Calculated properties

Crystal	Space group	System	Method	Result
trigonal CoPtPd2Si5	#156	-3% uniaxial strain along [0001]	PBEsol	electronic DOS in a window of about ±0.2 eV centered on the Fermi energy 0.433 states/eV per atom; strain-induced change in total energy 3.688 meV/atom; axial stress under uniaxial loading (tensile positive) -2.223 GPa
TaWN	P4/nmm	-	LDA	electronic DOS in a window of about ±0.2 eV centered on the Fermi energy 0.261 states/eV per atom